Simulation summary

Hf2GeO6 (P-3m1) was studied in GGA-PBEsol, where its formation energy equals -2.76 eV/atom. Within r²SCAN+rVV10, ScSbSeTe2 (Cm) (remark: doubtful: it includes the strain energy of another functional's geometry) is found to have a formation energy of -0.84 eV/atom. ScLaB2S6 (R-3) was studied in GGA-PBEsol, where its formation energy equals -1.15 eV/atom. Within MACE-MPA-0 (machine-learned potential), LuScO3 (R3m) is found to have a formation energy of -3.71 eV/atom. In2TeSe (R3m) was studied in PBEsol+D3(BJ), where its formation energy equals -0.30 eV/atom. Within r²SCAN, GaInN2 (P3m1) (remark: doubtful: it includes the strain energy of another functional's geometry) is found to have a formation energy of -0.28 eV/atom. BAl2AsSb2 (Cm) was studied in MACE-MPA-0 (machine-learned potential), where its formation energy equals 0.00 eV/atom. WNbSi4 (F222) was studied in GGA-PBEsol, where its formation energy equals -0.47 eV/atom. Zn2PbS2Se (P3m1) was studied in GGA-PBE, where its formation energy equals -0.60 eV/atom. SnGe2Sb2S6 (R3m) was studied in r²SCAN+rVV10, where its formation energy equals -0.28 eV/atom. Bi3Te2Se (P-3m1) was studied in PET-OMat-S+D3(BJ) (machine-learned potential), where its formation energy equals -0.22 eV/atom. Within GGA-PBE, SnHfS4 (I-4) is found to have a formation energy of -0.76 eV/atom.